Simulation summary

At the CCSD(T)//ωB97X-D3(BJ) level, the gas-phase silylation Ni(CH2CHCH2)Cp + SiH2Cl2 → Ni(SiHCl2)Cp + CH3CHCH2 (remark: not checked against measurements; a large T1 diagnostic; a ground state's spin is unsure) shows a ΔH of reaction at 298 K of 61.4 kJ mol⁻¹.
According to r2SCAN-D4//PBE0-D3(BJ), the gas-phase reaction HCHO → CO + H2 (remark: not checked against measurements) has a molar reaction enthalpy at 298 K of 21.4 kJ mol⁻¹.
According to ωB97M(2)//PBE0-D3(BJ), the gas-phase reaction Ir(acac)(cod) → Ir(CH3)(cod) + CH3C(O)CHCO (acac: acetylacetonate, cod: 1,5-cyclooctadiene) (remark: not checked against measurements) has a molar reaction enthalpy at 298 K of 325.3 kJ mol⁻¹.
At the PBE0-D3(BJ) level, the gas-phase reaction Sn(OEt)4 + HF → SnF(OEt)3 + EtOH (remark: not checked against measurements) shows an enthalpy change of the reaction at 298 K of -27.6 kJ mol⁻¹ and a ΔS_rxn at 298 K and 1 bar of 43 J/(mol K).
At the PBE0-D3(BJ) level, the gas-phase reaction BH2I → BI + H2 (remark: not checked against measurements) shows a molar reaction enthalpy at 298 K of 304.1 kJ mol⁻¹ and a ΔS_rxn (298 K, 1 bar) of 110 J/(mol K).
According to PW6B95-D3(BJ)//ωB97X-D3(BJ), the gas-phase reaction Hf(MeCp)2(CH3)2 + Si(OH)(NH2)3 → Hf(OSi(NH2)3)(MeCp)(CH3)2 + MeCpH (second reactant: a molecular model of a silanol on nitride; surface modeled: silicon nitride; MeCpH: 1-methylcyclopentadiene) (remark: not checked against measurements) has a ΔH of reaction at 298 K of 1.9 kJ mol⁻¹.
At the r2SCAN-D4//PBE0-D3(BJ) level, the gas-phase reaction SiMe3(OEt) + H2O → SiMe3(OH) + EtOH (remark: not checked against measurements) shows an enthalpy change of the reaction at 298 K of 4.2 kJ mol⁻¹.
According to ωB97M-V//PBE0-D3(BJ), the gas-phase reaction Al(CH3CH(CH2)CH3)2(hfac) → Al(CH3CH(CH2)CH3)(CH3CHCH2)(hfac) + CH3 (hfac: hexafluoroacetylacetonate) (remark: not checked against measurements) has a molar reaction enthalpy at 298 K of 265.5 kJ mol⁻¹.